Calculated properties

r2SCAN meta-GGA predicts that a (11-20)-oriented surface of trigonal Ga2CO (P3m1) (d_slab = 6.7 Å) (remark: doubtful: it includes the strain energy of another functional's geometry) has a surface formation energy of 1.17 J/m2.
r2SCAN meta-GGA predicts that the (010) surface of MgCd3O4 (Cm) (7.1 Å film) (remark: doubtful: it includes the strain energy of another functional's geometry) has a surface formation energy of 0.97 J/m2.
DFT (PBE) gives a (001)-oriented surface of orthorhombic Sn (Cmce) (d_slab = 6.5 Å) a surface formation energy of 0.27 J/m2. Measurements on Sn (I41/amd) find a mean surface energy of 0.685 J/m² (at the melting point).
DFT (PBEsol) predicts that the (11-20) surface of CdHg2Te3 (P3m1) (6.9 Å film) has a surface formation energy of 0.23 J/m2.